First-principles data

low-density non-crystalline InGaZnO4 (mass density 5.53 g/cm³), O atom (bonded to 2 In and 1 Ga; 2.61 Å from the defect) at interstitial H (charge -1; as a hydroxyl; nearest metals In at 2.5 Å, Ga at 2.5 Å, Ga at 2.6 Å, Zn at 2.6 Å and In at 3.1 Å) by LAK on r2SCAN geometries (remark: such values missed their lab check; a learned potential made the glass; metals trap two of the electrons, and in HSE06 such forms are almost never as stable as charge +1; includes a lasting rearrangement of the glass) → ¹⁷O quadrupole coupling constant (C_Q) 4.64 MHz
OH-terminated α-quartz SiO2(0001) with 9.7 OH nm⁻² as geminal silanols, surface O atom (bonded to Si, and to O of the adsorbate; 1.8 Å below the adsorbate-free surface's top heavy atom) beside adsorbed atomic O, surface coverage 0.70 nm⁻² by PBEsol ΔSCF on r2SCAN+rVV10 geometries (remark: its lab check passed, but had no case like this; at best metastable, as a reacted form is lower; a bond of the surface opens; less sure, as electrons probably drifted into a level that the hole pulls down) → O 1s core-level binding energy (CLBE, from the surface's pre-adsorption vacuum level, aligned to one measured peak) 539.00 eV, O 1s BE shift from the substrate signal 1.02 eV
free pair of neutral sodium and strontium atoms, b = 0 trajectory on the lowest electronic state found, as a function of relative translational energy by scalar-relativistic ωB97M-V (remark: not checked against measurements) → minimum approach distance at an energy of 1000 eV 0.4775 angstrom, minimum approach distance at an energy of 3000 eV 0.3112 angstrom
Si(100)-2×1:H, with a single H on every dimer atom, reaction SiH3(NSi2H6) → SiH3* + NSi2H6* (opening one of the surface's Si-Si bonds), supercell area of 1.18 nm² by r2SCAN+rVV10 → Si-Si separation at the saddle point (bond formed in the reaction) 2.70 angstrom, N–Si separation at the saddle point for the bond that forms 1.88 angstrom, dTS(Si–N) of the bond cleaved in the reaction 1.91 angstrom, Si-Si distance at the transition state, for a bond that the reaction breaks 3.48 angstrom, lower bound on the saddle-point imaginary frequency 152 cm^-1
5-atom Rh cluster on TiN(111) terminated by a complete NH layer at the positions of the next N layer, lowest-energy geometry found, no chemical reaction with the support by RPBE (remark: the same calculation in r2SCAN+rVV10 missed its lab check; rests on an intact structure that is metastable against reacting with the surface; an idealized termination) → −E_form per atom of the adsorbed cluster, relative to isolated adatoms (positive = stable) 1.13 eV, E_detach (one atom to an isolated adatom) 1.52 eV, E_form per atom (vs. bulk metal) 2.19 eV, average binding energy per atom of the supported cluster, free-atom reference (positive = bound) 2.80 eV, fragmentation energy into adsorbed clusters of 3 and 2 atoms 3.49 eV
solid Ca(C2H12B2N)2(dme) (C2H12B2N has SMILES [BH3-][N+]([BH3-])(C)C), 4 formula units per primitive cell of the P-1 molecular crystal by rev-vdW-DF2 (remark: this method missed its lab check on differences between like compounds; this functional's sublimation energies depend on the pseudopotentials) → E_sub (no ZPE or thermal corrections) 127.2 kJ mol⁻¹, estimated sublimation enthalpy ΔH_sub at 298 K (static ΔE_sub − 2RT) 122.2 kJ mol⁻¹, energy required to separate the crystal into isolated molecules frozen at their crystal geometry 135.4 kJ mol⁻¹, molecular relaxation energy (gas-phase minimum minus isolated molecule at its crystal geometry) -8.2 kJ mol⁻¹
fcc Cu(110) with an ordered adlayer of one H atom per primitive surface cell, primitive surface cell by r2SCAN (remark: not checked against measurements; the layer's order was imposed; the layer has no moiré or disorder to scatter from) → R_inter (fraction of electrons reflected into another band) 0.00
free-standing (101) slab of polar orthorhombic (Pca21) Hf0.5Zr0.5O2 with 8 cation layers, P ∥ c, alternating Hf/Zr planes, 1 × (NH2⁻ on the P+ face, H⁺ on the P− face) adsorbed per 37 Å² by one-shot HSE06 on r2SCAN+rVV10 orbitals and geometries (remark: this method missed its lab check; sensitive to the arrangement of H; the k-mesh can miss a band edge) → ionization energy from the bulk VBM at the positive polar surface 7.26 eV, ionisation energy from the bulk band edge (polarisation's negative face) 6.84 eV
H-covered silicon (001) surface with 2×1 periodicity, apart from the reaction site, containing one C atom in the nearest like top-layer site not bonded to the reaction site, reaction B2H6(g) → BH3* + BH3(g) (dissociative adsorption) at the two atoms of one dimer (bare Si and bare Si), surface supercell of 2.36 nm² by RPBE//r2SCAN+rVV10 (remark: not checked against measurements) → E_ads before reaction (negative = bound) 0.18 eV, energy of the separated products relative to the separated reactants 0.13 eV
Cd-substituted polar orthorhombic Hf0.5Zr0.5O2 with Cd on 6.25% of cation sites and 3.12% of the O sites vacant to compensate it, stress-free boundary conditions, one quasirandom Hf15Zr15Cd2O62 simulation cell, whole-cell polarization switching that swaps polar and spacer layers by PBEsol (remark: not checked against measurements) → switching barrier Eb 58.9 meV per formula unit, relative energy of the reversed state (initial state = 0, dopants not redistributed) 40.3 meV per formula unit, half the switched polarization along c 49.1 μC cm⁻²
acac-release step BH2OC(CH3)(CHC(CH3)(O))* ⟶ acac* + BH2* at the Ru(10-11) surface, acac: acetylacetonate by rev-vdW-DF2 (remark: not checked against measurements) → surface reaction energy ΔE, each adsorbate in its own cell -0.39 eV
rutile SnO2 (P42/mnm, No. 136), P(Sn) center by r2SCAN → net atomic charge of P from Bader analysis, defect charge state +1 3.58 e